DFT results

compound	symmetry	theory	remark	highest optical phonon frequency at Γ [cm-1]
AgHfTa	No. 129	DFT (PBEsol)	without LO-TO splitting	170